Computed values

compound & system & functional & remark & result \\
\hline
gas-phase Cp protonolysis CpRh(CH2=CHCH=CH2) + CH$_{3}$OH → Rh(CH$_{2}$CHCHCH$_{2}$)(CH$_{3}$O) + CpH & - & r²SCAN-D4//ωB97X-D3(BJ) & the same calculation in ωB97M-V missed its lab check on transition metals' reaction enthalpies & H(products) − H(reactants) at 298 K 161.3 kJ mol⁻¹ \\
gas-phase protolysis Pt(CH3O)(MeCp)(CH3)2 + CH3OH → Pt(CH3O)2(MeCp)(CH3) + CH4 & - & ωB97M-V//ωB97X-D3(BJ) & this method missed its lab check on transition metals' reaction enthalpies & H(products) − H(reactants) at 298 K 27.3 kJ mol⁻¹; reaction Gibbs free energy (T = 100 °C, p = 1 bar) 40.2 kJ mol⁻¹; reaction Gibbs free energy (T = 200 °C, p = 1 bar) 43.6 kJ mol⁻¹; reaction Gibbs free energy (T = 300 °C, p = 1 bar) 47.0 kJ mol⁻¹; reaction Gibbs free energy (T = 400 °C, p = 1 bar) 50.4 kJ mol⁻¹ \\
WH$_{2}$Cl$_{4}$ + H$_{2}$ → WH$_{3}$Cl$_{3}$ + HCl (gas-phase protonolysis) & - & PBE0-D3(BJ)//ωB97X-D3(BJ) & the same calculation in ωB97M-V missed its lab check on transition metals' reaction enthalpies & H(products) − H(reactants) at 298 K 27.0 kJ mol⁻¹ \\
gas-phase protolysis Hf(N(CH$_{3}$)$_{2}$)4 + HI → Hf(N(CH$_{3}$)$_{2}$)3I + HN(CH$_{3}$)$_{2}$ & - & ωB97M-V//ωB97X-D3(BJ) & this method missed its lab check on transition metals' reaction enthalpies & H(products) − H(reactants) at 298 K -109.3 kJ mol⁻¹; reaction Gibbs free energy (T = 100 °C, p = 1 bar) -113.2 kJ mol⁻¹; reaction Gibbs free energy (T = 200 °C, p = 1 bar) -114.8 kJ mol⁻¹; reaction Gibbs free energy (T = 300 °C, p = 1 bar) -116.3 kJ mol⁻¹; reaction Gibbs free energy (T = 400 °C, p = 1 bar) -117.7 kJ mol⁻¹ \\
gas-phase protolytic ligand exchange between Sn(CH$_{3}$)$_{4}$ and CH$_{3}$C(O)OH forming Sn(CH$_{3}$C(O)O)(CH$_{3}$)$_{3}$ and CH$_{4}$ & - & PBE0-D3(BJ)//ωB97X-D3(BJ) & - & H(products) − H(reactants) at 298 K -86.5 kJ mol⁻¹ \\
gas-phase protolytic ligand exchange between WCl$_{5}$ and CH$_{3}$C(O)OH forming W(CH$_{3}$C(O)O)Cl$_{4}$ and HCl & - & PBE0-D3(BJ)//ωB97X-D3(BJ) & the same calculation in ωB97M-V missed its lab check on transition metals' reaction enthalpies; strong spin-orbit coupling is left out & H(products) − H(reactants) at 298 K -29.9 kJ mol⁻¹ \\
gas-phase ligand-exchange reaction AlH$_{2}$(C$_{2}$H$_{5}$) + BH$_{3}$ → AlH$_{3}$ + BH$_{2}$CH$_{2}$CH$_{3}$ & - & PW6B95-D3(BJ)//ωB97X-D3(BJ) & not checked against measurements & H(products) − H(reactants) at 298 K -21.9 kJ mol⁻¹ \\
Pt(CH$_{3}$O)Cl(CO)$_{2}$ + CH$_{3}$OH → Pt(CH$_{3}$O)$_{2}$(CO)$_{2}$ + HCl (gas-phase protonolysis) & - & PBE0-D3(BJ)//ωB97X-D3(BJ) & the same calculation in ωB97M-V missed its lab check on transition metals' reaction enthalpies & H(products) − H(reactants) at 298 K 81.6 kJ mol⁻¹ \\
gas-phase ligand-exchange reaction W(CH$_{3}$)$_{6}$ + SiH$_{2}$Cl$_{2}$ → W(CH$_{3}$)$_{5}$Cl + SiH$_{2}$ClCH$_{3}$ & - & CCSD(T)//ωB97X-D3(BJ) & not checked against measurements & H(products) − H(reactants) at 298 K -66.5 kJ mol⁻¹ \\
gas-phase abstraction Mo((CH3)3CN)2Cl2 + SiH3 → Mo((CH3)3CN)2Cl + SiH3Cl & - & r²SCAN-D4//ωB97X-D3(BJ) & the same calculation in ωB97M-V missed its lab check on transition metals' reaction enthalpies & H(products) − H(reactants) at 298 K -21.3 kJ mol⁻¹ \\
gas-phase ligand exchange Pt(CH$_{3}$)$_{2}$(cod) + TiCl$_{4}$ → Pt(CH$_{3}$)(cod)Cl + Ti(CH$_{3}$)Cl$_{3}$ & cod: 1,5-cyclooctadiene & r²SCAN-D4//ωB97X-D3(BJ) & not checked against measurements & H(products) − H(reactants) at 298 K 41.1 kJ mol⁻¹ \\
gas-phase Nb(N(CH$_{3}$)$_{2}$)5 + CH$_{3}$ -> Nb(CH$_{3}$NCH$_{2}$)(N(CH$_{3}$)$_{2}$)4 + CH$_{4}$ & - & PW6B95-D3(BJ)//ωB97X-D3(BJ) & the same calculation in ωB97M-V missed its lab check on transition metals' reaction enthalpies & H(products) − H(reactants) at 298 K -118.8 kJ mol⁻¹ \\